Crystal; Space group; System; Method; Remark; Result
rhombohedral CsRhS2; R3m; -; DD-r2SCANH; -; computed smallest direct gap 2.308 eV
rhombohedral CaSScSe; R3m; -; GGA-PBEsol; -; formation energy -2.0 eV/atom
Ba2Ag2Pd2Sb3; I-4m2; -; HSE; -; formation energy -0.8 eV/atom
cubic GePt7; Fm-3m; +1% uniaxial deformation along [110]; GFN1-xTB (tight binding); -; volume 16 Å³/atom
trigonal Al2CNTi4; P-31m; 15 GPa; GGA-PBEsol; -; volume 12 Å³/atom
rhombohedral AlO6SbZn2; R3; same cell size and shape as ScZn2SbO6; HSE; -; mean electron effective mass 0.26 m_e
Co3Pt2Cu; C2/m; -1.5% biaxial strain in the (001) plane; EAM (force field); -; "energy relative to the unstrained cell 3.228 meV/atom; mean in-plane stress, positive in tension -2.909 GPa"
monoclinic S2Sc; P21/c; same cell size and shape as YS2; GGA-PBEsol; -; "mean distance to the nearest neighbour 2.428 Å; mean distance from the Sc site to its 9 nearest neighbours 2.871 Å"
tetragonal Nb5V2; I4/mmm; -; r²SCAN; doubtful: the average over energy may be far from the value at the Fermi level itself, and can even change the other way; density of states within about 0.2 eV of the Fermi level 1.466 states/eV per atom
triclinic Ga2MnS2Se2; P1; -; LC-ωPBE; -; bulk modulus 45 GPa
cubic P2Pd; Pa-3; -; optB88-vdW; -; "shear modulus (Hill average) 88.46 GPa; Young's modulus (Hill average) 217.6 GPa; elastic constant C11 302.2 GPa; elastic constant C12 50.24 GPa; elastic constant C44 69.59 GPa; Poisson's ratio (Hill average) 0.230"
orthorhombic CH3Cl3Sn; Pnma; -; LDA; doubtful; hole mass (harmonic mean over directions) 2.072 m_e